First-principles data

Sr2Pd3AuBi4 (P-4m2) by DFT-LDA (remark: doubtful: it includes the strain energy of another functional's geometry) → ΔE_f -0.53 eV/atom
Ba3Bi2O7 (I4/mmm), +2% biaxial strain in the (001) plane by MACE-MPA-0 (machine-learned potential) → ΔE vs. the undeformed cell 7.868 meV atom⁻¹, mean biaxial stress (tension positive) 3.318 GPa
Ni5Al2In (Cmmm) by r²SCAN → atomic volume 12.3 Å3/atom
C22H14 (P-1), at 1 GPa by rVV10 (remark: doubtful: the cell isn't fully relaxed) → minimum optical phonon frequency ω_min at the Γ point (imaginary modes negative) 47.98 cm^-1
Ag3AlGa2S6 (P31c), +1.6% uniaxial strain along [11-20] by r²SCAN (remark: doubtful: the result may have an error that comes from the set-up or the analysis) → effective mass of electrons 0.40 m_e
Mg2Pt2ZnIn (P-4m2), at 4 GPa by r2SCAN+D3(BJ)-ATM → computed E_gap 0.00 eV
TaMnCoAl (F-43m) by HSE → computed min. direct gap 1.575 eV
BaAs2F8 (C2/m) by r2SCAN+D3(BJ) → ΔE_f -2.78 eV/atom
As2S2Se (Immm) by PET-OMat-S (machine-learned potential) → ΔE_f 0.02 eV/atom
LaAu4Zn3 (P4/mmm) by HSE → ΔE_f -0.38 eV/atom
Cr2Al (I4/mcm) by GGA-PBEsol → volumetric mass density 5.629 g cm⁻³, average distance from each atom to its closest neighbor 2.180 Å, a 5.671 Å, unit cell dimension c 4.806 Å, average distance from the Al site to its 10 nearest neighbors 2.505 Å; vs measured: Cr2Al (I4/mmm): density 5.633 g/cm³ (X-ray)
InGa3Al2As2Sb4 (P1), +2% uniaxial strain along [010] by r²SCAN → ΔE vs. the undeformed cell 3.049 meV atom⁻¹, longitudinal stress in uniaxial tension (+) or compression (−) 1.791 GPa